Calculated properties

crystal & symmetry & method & net spin moment [μ_B/atom] \\
\hline
TlPbSe2 & Cmmm & r²SCAN & 0.00 \\
K3Au2(CN)2 & C2/m & r²SCAN & 0.00 \\
FeRh3 & I4/mmm & r²SCAN & 0.00 \\
HgAlF4 & C2/m & HSE06 & 0.00 \\
CaSc2NiC4 & Immm & r²SCAN & 0.11 \\
Ti2RuSn & Fm-3m & PBE & 0.00 \\
BaZrS3 & I4/mcm & r²SCAN+rVV10 & 0.00 \\
Cs2PdI2Br4 & Imm2 & r²SCAN+rVV10 & 0.00 \\
La2PdAs2 & P63/mmc & r²SCAN+rVV10 & 0.00 \\
LaAgSb2 & P4/nmm & PBEsol & 0.00 \\
Ba2HgTe & Fm-3m & PBEsol & 0.00 \\
CaAl3Ge & I4mm & r²SCAN & 0.00 \\
NaLuCdTe3 & Cmcm & r²SCAN+rVV10 & 0.00 \\
CsUO3I & Cmcm & r²SCAN & 0.00 \\
LiAlC & Pnma & r²SCAN & 0.00 \\
NbWO5Cl & Pm & r²SCAN+rVV10 & 0.00 \\
Ti2IrH2 & I4/mmm & r²SCAN & 0.00 \\
TiBi & P63/mmc & r²SCAN & 0.00 \\
CsIn3Ga2Te8 & C2/m & r²SCAN+rVV10 & 0.00 \\
ZnBe3Se4 & I-42m & r²SCAN & 0.00 \\
MgPoF6 & R-3 & PBEsol & 0.00 \\
Ti2MoPt & Fm-3m & r²SCAN & 0.00 \\
tantalum(IV) oxide (TaO2) & C2221 & r²SCAN+rVV10 & 0.00 \\
NaBaAs & F-43m & r²SCAN+rVV10 & 0.00 \\